diopside-type CaMgGe2O6; HSE06; high-frequency dielectric constant 3.08; refractive index 1.76; optical anisotropy Δn 0.036; reflectance in the transparent region below the gap 0.075; optical polarizability 11.6 Å³ per formula unit